an O vacancy with added H near the interface of Al2O3 on GaN(0001), 1.1 Å into the amorphous Al2O3 from interface 1, the Ga face, (0001), of GaN against Al2O3
functional: r²SCAN
remark: one site in one model; a metastable level in HSE06; the passivant doesn't stay bonded at the defect; includes a wider rearrangement of the stack; the same calculation in HSE06 missed its lab check
transition level above valence band of GaN (+3/+2): 1.69 eV

oxygen vacancy near the HfO2/GaN(0001) interface, 3.7 Å from the Ga-face GaN (0001) interface (interface 1) into the amorphous HfO2, bonded to 3 Hf
functional: HSE
remark: one site in one model; one charge is only metastable; the glass itself may hold the carrier; includes a wider rearrangement of the stack; not converged with the cell's size; a lower structure may be missing; this method missed its lab check
transition level above valence band of GaN (+2/+1): 3.71 eV
transition level below conduction band of GaN (+2/+1): -0.50 eV
transition level above valence band of amorphous HfO2 (+2/+1): 4.58 eV
transition level below conduction band of amorphous HfO2 (+2/+1): 0.97 eV

Ga vacancy (V_Ga) near the heterojunction of pseudomorphic Al0.25Ga0.75N with GaN(0001), 1.6 Å into Al0.25Ga0.75N from interface 1, Ga-face (0001) GaN against Al0.25Ga0.75N, site bonded to 4 N
functional: r²SCAN
remark: one site in one model; a metastable level in HSE06; a broken-symmetry spin state; the same calculation in HSE06 missed its lab check
transition level above valence band of GaN (+1/0): 0.01 eV

Si_Ga defect near the interface of SiO2 with the polar faces of GaN, 3.3 Å inside GaN from its Ga-polar (0001) interface with SiO2 (interface 1), bonded to 4 N
functional: HISS
remark: one site in one model; one charge is only metastable; the same calculation in HSE06 missed its lab check
transition level above valence band of GaN (0/-1): 4.17 eV

H interstitial near where Si3N4 meets the (1-100) face of GaN, 5.8 Å into the GaN from interface 2, bonded to 1 Ga + 1 N at charge +1, bonded to 3 Ga at charge -1
functional: r²SCAN
remark: one site in one model; the same calculation in HSE06 missed its lab check
transition level above valence band of GaN (+1/-1): 2.18 eV

Ga vacancy with 3 extra H atoms near the Al2SiO5/GaN(0001) interface, 3.5 Å inside GaN from interface 1, Al2SiO5/GaN on the (0001) Ga face
functional: r²SCAN
remark: one site in one model; includes a wider rearrangement of the stack; an unsure charge correction; its depth differs with its charge; the same calculation in HSE06 missed its lab check
transition level above valence band of GaN (+6/+5): 0.30 eV
transition level above valence band of GaN (+5/0): 0.34 eV